Within RPBE on r²SCAN geometries, the recoil ejection of Mo from the surface of molybdenum (100) (clean starting surface, added fluorine coverage 10.1 nm⁻²) (outward normal kick, Mo site with 9 Mo-Mo and 2 Mo-F bonds to the surface, 1.43 Å down from the uppermost atom, 0.79 nm² surface cell at 0 K) (remark: the same calculation in r2SCAN missed its lab check on differences between elements' cohesive energies) is found to have a neutral Mo removal energy at frozen geometry of 7.50 eV.

Within G0W0@ωB97X-D3(BJ)//ωB97X-D3(BJ), gaseous BCl(OH) (name: chloro(hydroxo)boron) (remark: not checked against measurements) is found to have an electron binding energy of occupied level 1, numbered downward from the highest with degenerate levels taken together of 8.9 eV, an electron binding energy of occupied level 2, numbered downward from the highest with degenerate levels taken together of 12.4 eV, an electron binding energy of occupied level 3, numbered downward from the highest with degenerate levels taken together of 12.5 eV, an electron binding energy of occupied level 4, numbered downward from the highest with degenerate levels taken together of 12.7 eV, an electron binding energy of occupied level 5, numbered downward from the highest with degenerate levels taken together of 14.6 eV and an electron binding energy of occupied level 6, numbered downward from the highest with degenerate levels taken together of 15.3 eV.